Calculated properties

Li3NH(NH2) [Pm]
functional: HSE06
computed smallest direct band-gap energy E_g,dir: 3.50 eV

fluorite-type CuAl₂
functional: r²SCAN
electrical resistivity due to phonon scattering at 300 K in the direction of highest conductivity, calculated with r²SCAN: 4.02 micro-ohm cm
ρ_max/ρ_min over crystal directions in r2SCAN: 1
phonon-limited resistivity at 77 K from the Ziman formula (r2SCAN): 0.36 micro-ohm cm
relative temperature coefficient of the electron-phonon resistivity, d(ln ρ)/dT, at 300 K: 0.405 % per K
Drude relaxation time at 300 K (r2SCAN): 18.2 fs
plasma energy ħω_p (r2SCAN): 8.17 eV

Cs2AuF [P21/m]
functional: r2SCAN+rVV10
average volume per atom: 35.1 Å3/atom

Y₂PPo [R-3m, No. 166]
functional: phonons alone in PBEsol, at 300 K
300 K mean free path of conduction electrons: 8.2 nm

IrOF₄ [I4/m, No. 87]
functional: r2SCAN+D4
E_form: -1.41 eV per atom

LiCa₄B₃N₆ [Im-3m, No. 229]
functional: HSE06
E_form: -1.18 eV per atom

MgPt₄Al₄ [P4/m, No. 83]
functional: PBE
net spin moment: 0.00 Bohr magnetons per atom

BaSrCa₂Sn₂ [P4mm, No. 99]
functional: r2SCAN+rVV10
ρ_calc: 4.06 g/cc
decomposition energy ΔE_d (compound minus competing phases): 41 meV/atom
energy of cohesion: 3.38 eV per atom

MgPdGa [Pnma, No. 62]
functional: PBEsol, at 300 K with vibrations
vibrationally corrected PBEsol equilibrium volume at 300 K: 16.55 Å3/atom

BaAl₆Ge₂ [P4/mmm, No. 123], wavelength: 532, thickness: 10
functional: PBEsol, for the best-conducting or the mean polarisation
lowest plasmon energy (best-conducting or mean polarization): 12.56 eV

Nb₂AlSb₃ [P-4m2, No. 115]
functional: phonons alone in r2SCAN, at 300 K
300 K mean free path of conduction electrons: 16.3 nm

YAlGeO₅ [Pbam, No. 55]
functional: an optimally tuned hybrid with spin-orbit coupling
computed bandgap: 7.15 eV